First-principles data

formula	method	remark	result
gas-phase reaction Ta(OH) → Ta + OH	PBE0-D3(BJ)	not checked against measurements; spin-orbit coupling is treated only roughly	BDE at 298 K 450.0 kJ/mol; reaction entropy change at 298 K, 1 bar 109 J/(mol K)
gas-phase reaction Si(nPr)Cl3 → Si(nPr)Cl2 + Cl	PBE0-D3(BJ)	-	BDE at 298 K 456.1 kJ/mol; reaction entropy change at 298 K, 1 bar 142 J/(mol K)
gas-phase reaction TiF4(PH3) → TiF4 + PH3	r2SCAN-D4//PBE0-D3(BJ)	not checked against measurements	BDE at 298 K 20.7 kJ/mol
gas-phase reaction ScCp2(OiPr) → ScCp2 + OiPr	ωB97M(2)//PBE0-D3(BJ)	not checked against measurements	BDE at 298 K 460.3 kJ/mol
gas-phase reaction MoCl5(SH) → MoCl5 + SH	ωB97M(2)//PBE0-D3(BJ)	not checked against measurements	BDE at 298 K 91.5 kJ/mol
gas-phase reaction NiI2 → NiI + I	ωB97M(2)//PBE0-D3(BJ)	spin-orbit coupling is treated only roughly	BDE at 298 K 221.6 kJ/mol
gas-phase reaction TaF5(CO) → TaF5 + CO	ωB97M(2)//PBE0-D3(BJ)	not checked against measurements	BDE at 298 K 40.9 kJ/mol
gas-phase reaction MoOBr3 → MoBr3 + O	ωB97M-V//PBE0-D3(BJ)	not checked against measurements	BDE at 298 K 569.3 kJ/mol; ΔG (298 K, 1 bar) 530 kJ/mol; ΔG (500 K, 1 bar) 504 kJ/mol; ΔG (700 K, 1 bar) 477 kJ/mol